First-principles data

According to HSE06 hybrid DFT, a neutral Cd interstitial in CdPd3O4 (Pm-3n) (32-atom cell, from the pure elements) (remark: doubtful: it includes the strain energy of another functional's geometry) has a defect formation energy of 4.55 eV. At the DFT (PBEsol) level, monoclinic Co1 Ni2 Pt3 (C2/m, #12) shows a net moment of 0.71 μB per atom.